First-principles data

Task: estimate the r2SCAN meta-GGA result for an O atom (bonded to 2 In, 1 Ga and 1 Zn; to 2 In and 1 Ga without the defect; 3.64 Å from the defect) at an O vacancy holding two H (charge +2; as one H on metal and a hydroxyl; the missing O was bonded to 2 Ga and 2 Zn; nearest metals Ga at 1.8 Å, Ga at 1.9 Å, Zn at 2.6 Å, Zn at 3.4 Å and Zn at 3.6 Å) in amorphous InGaZnO4 of low density (5.24 g/cm³) (remark: such values missed their lab check; a learned potential made the glass; includes a lasting rearrangement of the glass).
Answer: electric quadrupole coupling constant C_Q of the O-17 nucleus -3.66 MHz and asymmetry parameter of the nuclear quadrupole interaction 0.74